Task: estimate the rev-vdW-DF2 result for B substituting for C (site 3 of 4) in Sn2Si3C4Ge (Cm) (1 in 12) (remark: doubtful: it includes the strain energy of another functional's geometry).
Answer: substitution energy E_sub -1.0 eV

Task: estimate the vdW-DF-C09 result for Mg-site Au (Au_Mg) in beta-NaFeO2-type MgSiN2 (on 1 of 8 sublattice sites) (remark: doubtful: it includes the strain energy of another functional's geometry).
Answer: substitution energy E_sub 5.2 eV

Q: What does DFT-PBE give for Mo-site Nb (Nb_Mo) in Mo1 O6 Re1 (P4mm) (on 1 of 4 sublattice sites)?
A: The substitution energy E_sub is -1.9 eV.

Task: estimate the TPSS result for Mg-site Zn (Zn_Mg) in Li1 Mg1 Pt1 Sn1 (F-43m) (on 1 of 8 sublattice sites) (remark: doubtful: it includes the strain energy of another functional's geometry).
Answer: substitution energy E_sub 0.6 eV

Q: What does PET-MAD-S 1.6 (machine-learned potential) give for Sn substituting for In in 2H-AgInO2 (P63/mmc) (1 in 8)?
A: The substitution energy E_sub is 0.1 eV.

Task: estimate the PET-OMat-S (machine-learned potential) result for Al-site Ge (Ge_Al) (site 5 of 5) in Al10 Mo1 W1 (P312) (on 1 of 40 sublattice sites).
Answer: substitution energy E_sub 0.6 eV

Q: What does r2SCAN+rVV10 give for Ge-site As (As_Ge) (next to 3 Ge and 1 Si) in C2 Ge5 Si1 (P3m1) (on 1 of 20 sublattice sites) (remark: doubtful: it includes the strain energy of another functional's geometry)?
A: The substitution energy E_sub is 0.3 eV.

Q: What does r2SCAN+rVV10 give for Sn substituting for Bi in Li6SbBi (R-3m) (under -0.5% of biaxial strain in the (0001) plane ({111} on the underlying cubic axes), 1 in 4) (remark: doubtful: it includes the strain energy of another functional's geometry)?
A: The substitution energy E_sub is 0.9 eV.

Task: estimate the DFT-PBE result for Ge-site Bi (Bi_Ge) in Ge1 Si4 (C2/m) (on 1 of 6 sublattice sites) (remark: doubtful: it includes the strain energy of another functional's geometry).
Answer: substitution energy E_sub 1.9 eV

Task: estimate the PW91 result for Ag-site Mn (Mn_Ag) in Ag1 In3 (P63/mmc) (on 1 of 6 sublattice sites) (remark: doubtful: it includes the strain energy of another functional's geometry).
Answer: substitution energy E_sub 0.9 eV

Task: estimate the PBE+D3(BJ) result for Sn-site Bi (Bi_Sn) in Se4 Sn1 Zr1 (P2/m) (on 1 of 4 sublattice sites).
Answer: substitution energy E_sub 0.3 eV

Task: estimate the DFT-r2SCAN result for Al-site Pb (Pb_Al) (next to 10 Al and 2 Mo) in Al5 Mo1 (C2/c) (on 1 of 30 sublattice sites).
Answer: substitution energy E_sub 2.6 eV